Q: What does optB88-vdW//rev-vdW-DF2 give for TiBr* → Ti* + Br* on the Si-terminated C49-TiSi$_{2}$(021) surface (a < c < b) (remark: this method puts whole depositions too far uphill)?
A: The reaction energy (each species adsorbed separately) is 0.70 eV.

Q: What does r2SCAN+rVV10//rev-vdW-DF2 give for the reaction Al(C2H5)2(Cp)* → Al(C2H5)2* + (Cp)* on Al/Sc-terminated Al3Sc(111) (remark: this method puts whole depositions too far uphill)?
A: The reaction energy (each species adsorbed separately) is -0.93 eV.

Q: What does r2SCAN+rVV10//rev-vdW-DF2 give for RuH(PF$_{3}$)$_{3}$* → RuH(PF$_{3}$)$_{2}$* + PF$_{3}$* on Al-terminated RuAl(100) (remark: this method puts whole depositions too far uphill; an adsorbate has partly split)?
A: The reaction energy (each species adsorbed separately) is -0.42 eV.

Q: What does r2SCAN+rVV10//rev-vdW-DF2 give for CHC* → C2* + H* on Mo(111) (remark: not checked against measurements)?
A: The reaction energy (each species adsorbed separately) is -0.37 eV.

Task: estimate the optB88-vdW//rev-vdW-DF2 result for decomposition of adsorbed CCHCHCC to adsorbed CCHCHC and adsorbed atomic carbon on the Ru(10$\bar{1}$1) surface (remark: not checked against measurements).
Answer: reaction energy (each species adsorbed separately) -0.95 eV

Task: estimate the HSE06-D3(BJ)//r2SCAN+rVV10 result for the reaction O-H* + O-GaMe2* → (O)2GaMe* + CH4 (later ligand exchange; following O-H* + GaMe3 → O-GaMe2* + CH4; the grafted Ga is bonded to one O and one OH of the surface) on hydroxylated α-Al$_{2}$O$_{3}$(0001) with 15.3 bridging OH/nm² (1.37 nm² cell) (remark: not checked against measurements).
Answer: reaction energy (to the separated products) -0.35 eV, reaction energy (to the adsorbed products, before desorption) -0.56 eV and desorption energy of the gaseous product 0.20 eV

Q: What does RPBE//rev-vdW-DF2 give for the dissociation of Mo(CH$_{3}$C(CH$_{2}$)(CH$_{3}$)N)* into Mo* and CH$_{3}$C(CH$_{2}$)(CH$_{3}$)N* on Si-terminated Mo$_{3}$Si(110) (remark: this method puts whole depositions too far uphill)?
A: The reaction energy (each species adsorbed separately) is 0.05 eV.

Q: What does optB88-vdW//rev-vdW-DF2 give for the reaction Al(Me-amd)Cl2* → AlCl2* + Me-amd* on Al-terminated θ-CuAl2(001) (Me-amd: N,N'-dimethylacetamidinate) (remark: this method puts whole depositions too far uphill)?
A: The reaction energy (each species adsorbed separately) is 0.16 eV.

Q: What does rev-vdW-DF2 give for SiHCl* → SiH* + Cl* on Ni(111) (remark: not checked against measurements)?
A: The reaction energy (each species adsorbed separately) is -0.50 eV.

Q: What does rev-vdW-DF2//r2SCAN+rVV10 give for the reaction MoO2Cl2 → MoO2Cl* + Cl* at a full inhibitor layer of aniline (bound by aniline → C6H6N* + ½ H2; 2.0 per nm²) on Co (0001), bare (1.47 nm² cell) (remark: not checked against measurements; the inhibitors move aside, over an unknown barrier)?
A: The reaction energy (from the separated reactants to the adsorbed products) is -2.43 eV.

Q: What does r2SCAN+rVV10//rev-vdW-DF2 give for the dissociation of adsorbed AlH$_{2}$(CH$_{2}$CHCH$_{2}$) into adsorbed AlH(CH$_{2}$CHCH$_{2}$) and H on the Al/Co-terminated CoAl(110) surface (remark: this method puts whole depositions too far uphill; the slab's lower magnetic state isn't used)?
A: The reaction energy (each species adsorbed separately) is -0.37 eV.

Task: estimate the r2SCAN+rVV10 result for the reaction O-[C5H13O2Si]* + Ru(EtCp)(dmpd) → O-Ru(EtCp)* + [C5H13O2Si]dmpd (Ru(EtCp)(dmpd) = (2,4-dimethylpentadienyl)(ethylcyclopentadienyl)ruthenium) at a full inhibitor layer of trimethoxy(propyl)silane (bound by Si(nPr)(OMe)3 + H* → SiC5H13O2* + CH4O; 2.8 per nm²), less one molecule per cell, on a-SiO$_{2}$ with a surface OH coverage of 4.1 per nm² (1.45 nm² cell) (remark: not checked against measurements; one patch of a glass that a learned potential made; the separated products may be too high; the slab has a lower form).
Answer: reaction energy (from the separated reactants to the separated products) 2.81 eV

Q: What does rev-vdW-DF2 give for Al(C$_{2}$H$_{5}$)Cl* → AlCl* + C$_{2}$H$_{5}$* on Al-terminated Al$_{3}$Ta(110) (remark: this method puts whole depositions too far uphill)?
A: The reaction energy (each species adsorbed separately) is 0.65 eV.

Task: estimate the RPBE//rev-vdW-DF2 result for the reaction AlF2* → AlF* + F* on Rh(211) (remark: this method puts whole depositions too far uphill).
Answer: reaction energy (each species adsorbed separately) 0.28 eV

Q: What does RPBE//r2SCAN+rVV10 give for the etch step (*Si)2SiCl2 → the surface without it + SiCl2(g) (SiCl2 leaving; once the site has reacted with 1 HCl) on Si(100)-(2×1), with one H on each dimer atom (1.18 nm² cell) (remark: not checked against measurements)?
A: The reaction energy (to the adsorbed products, before desorption) is 2.11 eV.

Task: estimate the r2SCAN+rVV10 result for the reaction GeH4 → GeH3* + H* on bare Ge(100), with buckled dimers (p(2×2)) (1.28 nm² cell) (remark: not checked against measurements).
Answer: reaction energy (from the separated reactants to the adsorbed products) -1.48 eV

Task: estimate the rev-vdW-DF2 result for the reaction Ir(Cp)* → Ir* + (Cp)* on Al/Ir-terminated IrAl(110) (remark: this method puts whole depositions too far uphill).
Answer: reaction energy (each species adsorbed separately) 1.02 eV

Q: What does RPBE//rev-vdW-DF2 give for cyclo[C(CH$_{2}$)CCHCHCH]_ad + O_ad → cyclo[C(CH)CCHCHCH]_ad + OH_ad on the (111) surface of Pt (remark: not checked against measurements)?
A: The reaction energy (each species adsorbed separately) is 0.10 eV.

Q: What does rev-vdW-DF2 give for NO* → N* + O* on O-precovered Ir(111) (9.7 O atoms/nm²) (1.03 nm² cell) (remark: not checked against measurements; the layer rearranges into a higher form than its reference, and a lower one may exist; the search may have missed a lower arrangement of the layer)?
A: The reaction energy (each species adsorbed separately) is 0.91 eV.

Task: estimate the HSE06-D3(BJ)//r2SCAN+rVV10 result for the reaction [C4H9S]* + Hf(MeCp)2Me2 → Me* + [C4H9S]Hf(MeCp)2Me (Hf(MeCp)2Me2 = dimethylbis(methylcyclopentadienyl)hafnium) at a full inhibitor layer of butanethiol (bound by BuSH + OH* → C4H9S* + H2O; 3.3 per nm²) on a-HfO$_{2}$ with a surface OH coverage of 6.7 per nm² (1.19 nm² cell) (remark: not checked against measurements; in the adsorbed product the ligand only bridges to the surface; one patch of a glass that a learned potential made).
Answer: reaction energy (from the separated reactants to the adsorbed products) 0.47 eV

Task: estimate the rev-vdW-DF2 result for the dissociation of adsorbed CNH$_{2}$ into adsorbed CNH and H on the Al/Ni-terminated NiAl(110) surface (remark: not checked against measurements).
Answer: reaction energy (each species adsorbed separately) -0.15 eV

Task: estimate the HSE06-D3(BJ)//r2SCAN+rVV10 with a ωB97M-V cluster correction result for the etch step (*Ge)2(*SiCl)GeCl + H(g) → (*Ge)(*SiCl)GeHCl + *Ge• (H• breaking the Ge-Ge back bond) on Si0.5Ge0.5(100)-(2×1), with one Cl on each dimer atom (at a site with one Ge that starts bonded to Cl at 2.16, Ge at 2.44, Ge at 2.45 and Si at 2.47 Å, whose 2.45 Å bond breaks, 1.22 nm² cell) (remark: not checked against measurements; one random arrangement of the alloy).
Answer: reaction energy (from the separated reactants to the product) -0.99 eV

Q: What does rev-vdW-DF2//r2SCAN+rVV10 give for the reaction [C6H5N]H* + Hf(NMe2)4 → [C6H5N]Hf(NMe2)3* + HNMe2 (Hf(NMe2)4 = tetrakis(dimethylamido)hafnium) at a full inhibitor layer of aniline (bound by aniline + OH* → C6H6N* + H2O; 3.9 per nm²) on a-Ta$_{2}$O$_{5}$ with a surface OH coverage of 4.7 per nm² (1.27 nm² cell) (remark: not checked against measurements; one patch of a glass that a learned potential made; the slab has a lower form)?
A: The reaction energy (from the separated reactants to the separated products) is 0.57 eV.

Q: What does rev-vdW-DF2 on r2SCAN+rVV10 geometries give for the reaction Si-O + H2O → Si-OH + H-O of one molecule with one Si-O bond in amorphous phase of Zn$_{2}$SiO$_{4}$ (at one 1.65 Å bond picked as typical, with the attacked Si bonded to 4 O, and the leaving O to 1 Si and 2 Zn at angles of 117° and 134° to the bond) (remark: the same calculation in r2SCAN+rVV10 missed its lab check on reaction energies; a learned potential made the glass; other bonds change too; the search is unsure in glasses with a metal)?
A: The reaction energy (from the free gas and the empty glass, negative if favourable) is 0.59 eV.